Computed values

Within r2SCAN, the (100) surface of HfNbAg (space group P4/nmm) (5.1 Å film) is found to have a density of states within about 0.2 eV of the Fermi level of 0.877 states/eV per atom. A (101) thin film of HfPt2 (~13 Å thick ({301} of the parent tetragonal lattice)) was studied in optB88-vdW, where its density of states within about 0.2 eV of the Fermi level equals 0.454 states/eV per atom. The (100) surface of Nb2Cu (space group I4/mcm) (12.5 Å film) was studied in PBEsol, where its density of states within about 0.2 eV of the Fermi level equals 1.051 states/eV per atom. Within r2SCAN, Ta5W6Mo(001) surface (space group Immm, #71) (20.3-Å-thick slab) is found to have a density of states within about 0.2 eV of the Fermi level of 0.636 states/eV per atom. Within PBEsol, V5Mo4Rh(101) surface (space group P4/mmm, #123) (11.9-Å-thick slab) is found to have a density of states within about 0.2 eV of the Fermi level of 1.013 states/eV per atom. Within PBEsol, BaAuO2(11-20) surface (space group R-3m, #166) (8.4-Å-thick slab) is found to have a density of states within about 0.2 eV of the Fermi level of 1.557 states/eV per atom. EuRh2Ge2(100) surface (space group I4/mmm, #139) (6.2-Å-thick slab) was studied in HSE06, where its density of states within about 0.2 eV of the Fermi level equals 0.494 states/eV per atom, its spin polarisation near the Fermi level equals 10.38 % and its largest spin moment on one atom equals 6.985 μB. The (100) surface of Y4Ga2O (space group I4/mmm) (6.7 Å film) was studied in BEEF-vdW, where its density of states within about 0.2 eV of the Fermi level equals 1.061 states/eV per atom. Within r2SCAN, the (0001) surface of Rh4Ni (space group R-3m) (10.7 Å film) is found to have a density of states within about 0.2 eV of the Fermi level of 1.526 states/eV per atom, a spin polarisation near the Fermi level of 4.15 % and a largest spin moment on one atom of 0.822 μB. MnP-type RhSb(001) surface (6.3-Å-thick slab) was studied in HSEsol, where its density of states within about 0.2 eV of the Fermi level equals 0.270 states/eV per atom. Within r2SCAN, the (111) surface of AuGa2 (space group Fm-3m) (14.0 Å film) is found to have a density of states within about 0.2 eV of the Fermi level of 0.376 states/eV per atom. Within HSE06, V4InAlC2 (space group P-6m2) is found to have a density of states within about 0.2 eV of the Fermi level of 0.452 states/eV per atom. Within vdW-DF2, the (100) surface of Pd2CuAl (space group I4/mmm) (10.0 Å film) is found to have a density of states within about 0.2 eV of the Fermi level of 0.374 states/eV per atom. Within LDA, SrMgZnGe2(100) surface (space group I-4m2, #119) (10.9-Å-thick slab) is found to have a density of states within about 0.2 eV of the Fermi level of 0.413 states/eV per atom. Ba2SrAg(11-20) surface (space group R3m, #160) (9.0-Å-thick slab) was studied in r2SCAN, where its density of states within about 0.2 eV of the Fermi level equals 1.413 states/eV per atom. Within SCAN+rVV10, MgHf2Zr(110) surface (space group P4mm, #99) (6.6-Å-thick slab) is found to have a density of states within about 0.2 eV of the Fermi level of 1.250 states/eV per atom. Within EV93, Ni4GeSi(100) surface (space group Pmn2_1, #31) (3.7-Å-thick slab) is found to have a density of states within about 0.2 eV of the Fermi level of 1.003 states/eV per atom. Within HISS, NbNi2Si2 (space group I4/mmm) is found to have a density of states within about 0.2 eV of the Fermi level of 0.263 states/eV per atom. Within LDA, PtNi3(10-10) surface (space group R-3m, #166) (5.3-Å-thick slab) is found to have a density of states within about 0.2 eV of the Fermi level of 1.918 states/eV per atom, a spin polarisation near the Fermi level of -72.13 % and a largest spin moment on one atom of 0.812 μB. Within PBEsol, In(001) surface (space group P4_132, #213) (4.0-Å-thick slab) is found to have a density of states within about 0.2 eV of the Fermi level of 0.530 states/eV per atom. TiAl2 (space group Pmmn) was studied in BLYP, where its density of states within about 0.2 eV of the Fermi level equals 0.717 states/eV per atom. Within LDA, TiCuSb(001) surface (space group I4/mmm, #139) (13.4-Å-thick slab) is found to have a density of states within about 0.2 eV of the Fermi level of 0.720 states/eV per atom. Within r2SCAN, Ni2HfGe2(100) surface (space group P4/nmm, #129) (5.6-Å-thick slab) is found to have a density of states within about 0.2 eV of the Fermi level of 0.665 states/eV per atom. A (001) thin film of TaMoB (≈8-Å-thick layer, indices in the ordered crystal's lattice basis) was studied in PBEsol, where its density of states within about 0.2 eV of the Fermi level equals 0.703 states/eV per atom. Within PBEsol, Ti3Cu4Ge2(10-10) surface (space group P-62m, #189) (5.3-Å-thick slab) is found to have a density of states within about 0.2 eV of the Fermi level of 0.977 states/eV per atom. HfZr2NbN4(110) surface (space group P4/mmm, #123) (9.0-Å-thick slab) was studied in HSE03, where its density of states within about 0.2 eV of the Fermi level equals 0.272 states/eV per atom. CaAg2GaS4(100) surface (space group I-42m, #121) (10.2-Å-thick slab) was studied in HISS, where its density of states within about 0.2 eV of the Fermi level equals 0.359 states/eV per atom. Within r2SCAN, Mg3Y3CuZn2(10-10) surface (space group P-62m, #189) (12.8-Å-thick slab) is found to have a density of states within about 0.2 eV of the Fermi level of 0.939 states/eV per atom. Within vdW-DF3-opt1, Ru3Co (space group P6_3/mmc, #194) is found to have a density of states within about 0.2 eV of the Fermi level of 0.945 states/eV per atom. Ba2IrPdIn4(010) surface (space group Amm2, #38) (4.5-Å-thick slab) was studied in HSE06, where its density of states within about 0.2 eV of the Fermi level equals 0.376 states/eV per atom. TaNb2Mo3(110) surface (space group P4/mmm, #123) (9.0-Å-thick slab) was studied in v2-sregTM, where its density of states within about 0.2 eV of the Fermi level equals 0.902 states/eV per atom. Within HSE06, a (101) thin film of PtIn2 (roughly 11 angstroms thick) (remark: doubtful) is found to have a density of states within about 0.2 eV of the Fermi level of 0.368 states/eV per atom.